{"compound": "the first intermediate in the aqueous cleavage of the Si-O bond of SiF3-OSi(OH)3 (a cluster model of SiO2) by HF with H3PO4", "system": "3 further explicit waters, etchant at 1 mol/L, its parts already together, associative path; at this point: adduct", "method": "ωB97M-V/SMD//B3LYP-D4", "Wiberg index of the scissile Si–O bond to the leaving group": 0.69, "IAO charge on the central Si atom [e]": 2.06, "IAO atomic charge on the departing O atom [e]": -1.03}
{"compound": "amorphous In-Ga-Zn oxide (In:Ga:Zn = 2:1:1)", "system": "O atom (bonded to 2 In and 1 Ga at 1.91 to 2.09 Å), defect-free, quenched sample 1", "method": "r²SCAN with semicore states", "remark": "such values missed their lab check; a learned potential made the glass", "¹⁷O quadrupole coupling C_Q (eQV_zz/h) [MHz]": 4.45}
{"compound": "Be-alloyed rock-salt MgO containing 4 Be in place of Mg per 16 formula units", "system": "one quasi-random supercell, film orientation: (111), biaxial strain: +1%, space group: P1, pseudocubic axes: a ≤ b ≤ c", "method": "r²SCAN+rVV10", "remark": "not checked against measurements; for one orientation of the dopants", "a-axis lattice constant [angstrom]": 4.166, "length of lattice vector b [angstrom]": 4.177, "lattice constant c [angstrom]": 4.201, "formula-unit volume [Å^3]": 18.25, "largest departure of a unit-cell angle from 90° [°]": 2.0}
{"compound": "Mo(NH)Cl₄* rearrangement to Mo(HCl)NCl₃* over Mo/N-terminated β-Mo₂N(001)", "method": "rev-vdW-DF2", "remark": "this method puts whole depositions too far uphill", "reaction energy for separately adsorbed reactants and products [eV]": 1.60}
{"compound": "substitutional Ru impurity at a lattice site 4.6 Å beneath the (111) surface of Pt", "method": "rev-vdW-DF2", "perpendicular height of ruthenium measured from the outermost atoms of the clean surface [angstrom]": -4.58, "off-centre displacement of the ruthenium atom [angstrom]": 0.01, "shortest d(Ru–Pt) [angstrom]": 2.74, "Ru Bader charge [e]": 0.47, "largest host-lattice atomic displacement u_max [angstrom]": 0.05}
{"compound": "amorphous SiO₂ surface with an OH density of 4.1 nm⁻²", "system": "reaction O-H* + TiI4 → O-TiI3* + HI, lateral cell area: 1.45 nm²", "method": "HSE06-D3(BJ)//r²SCAN+rVV10", "remark": "r2SCAN+rVV10 missed its lab check on barriers; a lower path may exist; one patch of a glass that a learned potential made; the slab has a lower form", "activation barrier from the adsorbed state [eV]": 0.44, "TS energy relative to separated reactants [eV]": -0.63}
{"compound": "magnesium- and tin-codoped wurtzite AlN, with 4.17% and 4.17% of cation sites occupied, respectively", "system": "fully relaxed, single Al₄₄Mg₂Sn₂N₄₈ SQS", "method": "r2SCAN meta-GGA", "c-axis longitudinal acoustic velocity with piezoelectric stiffening [km/s]": 10.59}
{"compound": "1T-TiS₂ monolayer, free-standing, with adjacent upper-face and lower-face S vacancies at minimum separation and one Cu atom", "method": "rev-vdW-DF2 on r²SCAN+rVV10 geometries", "remark": "not checked against measurements; the empty opening is metastable; a trap on the path costs more to leave; assumes that the spin changes freely", "ΔE‡ for passage through the sheet, relative to the landing site [eV]": 0.63}
{"compound": "the reaction NH3* → NH2* + H* on W(110)", "method": "RPBE//rev-vdW-DF2", "remark": "not checked against measurements", "reaction energy for separately adsorbed reactants and products [eV]": -0.72}
{"compound": "gaseous tetrafluorooxotungsten (WOF4)", "system": "W atom (bonded to O and 4 F), free molecule", "method": "r²SCAN ΔSCF on r²SCAN+rVV10 geometries", "remark": "its lab check passed, but lacked some of these elements; its calibration, in a metal, may not carry over; functionals disagree widely; less sure for a transition metal in a compound", "W 4f7/2 binding energy (referenced to the vacuum level, calibrated to one measured line) [eV]": 44.68}
{"compound": "O-doped InAs (F-43m, 6.6×10²⁰ cm⁻³, 3.7% of As sites substituted)", "system": "neutral dopants in a periodic supercell, lattice constants fixed at the undoped r2SCAN+rVV10 values, without SOC", "method": "TASK on r²SCAN geometries", "remark": "not checked against measurements; its carriers are neither clearly free nor bound", "doping-induced valence band edge shift (aligned at the host cores) [eV]": -0.063, "Bloch spectral weight of the VB edge [%]": 91, "O contribution to the valence band maximum [%]": 0.8}
{"compound": "baddeleyite (ZrO₂)", "system": "Mo dopant on a Zr site (Mo_Zr), total magnetic moment 2 μB for q = 0 and 3 μB for q = -1", "method": "HSE06 hybrid DFT", "remark": "such energies were too low in their lab check", "optical ionization energy (vertical) for electron detrapping from charge -1 [eV]": 2.67}